[HSE06] BaInAlGe2 (space group P3m1): softest optical mode frequency at q = 0 (negative if unstable) = 52.28 cm⁻¹
[HSE06] YScNi2Al4 (space group Amm2): electronic density of states near the Fermi level (within about 0.2 eV) = 0.325 states/eV per atom
[r2SCAN] rhombohedral barium bismuthate, -0.8% uniaxial strain parallel to [0001]: E_strain = 0.441 meV atom⁻¹, longitudinal stress in uniaxial tension (+) or compression (−) = -1.060 GPa
[HSE06] wakefieldite (yttrium orthovanadate), -1.5% (001) biaxial strain: calculated energy band gap = 4.48 eV [measured: unstrained YVO4 (I41/amd): band gap = 3.8 eV]
[HSE06] MgHfN2 (space group R-3m): cell volume per atom = 11.1 Å³ per atom
[rVV10] BaPbI (space group R-3m), +3% axial strain along [11-20] at fixed cross-section: calculated energy band gap = 0.00 eV
[HSE06] VIrGe (space group F-43m): E_f = -0.66 eV/atom
[LDA] GaScAl3N5 (space group P1) (remark: doubtful: it includes the strain energy of another functional's geometry): alloy formation enthalpy from the I-4 parent compounds GaAl4N5 and GaSc4N5 = 34.38 meV atom⁻¹
[PET-OMat-S (machine-learned potential)] zinc selenide (space group R3m), +2% (0001) biaxial strain: softest optical mode frequency at q = 0 (negative if unstable) = 43.76 cm⁻¹
[HSE06] As4O7 (space group P-1): calculated energy band gap = 4.16 eV
[r2SCAN] Sr2GaNbO6 (space group Fm-3m): E_f = -2.98 eV/atom
[PBEsol] PtIrAl2 (space group I-4m2): calculated energy band gap = 0.00 eV
[HSE06] ZrTiN2 (space group P-3m1): E_f = -1.70 eV/atom
[r2SCAN] TaRu3 (space group P6_3/mmc): softest optical mode frequency at q = 0 (negative if unstable) = 48.29 cm⁻¹
[r2SCAN+D3(BJ)-ATM] Hg3In3As2PSe3 (space group Cm), +1.5% (010) biaxial strain: E_strain = 3.715 meV atom⁻¹, mean biaxial stress (tension positive) = 1.427 GPa
[r2SCAN+SOC] GdYIr3Ga (space group R3m), at 12 GPa: electronic density of states near the Fermi level (within about 0.2 eV) = 0.520 states/eV per atom, maximum spin magnetic moment on a single atom = 6.791 μB, largest orbital moment magnitude on any atom = 0.011 μB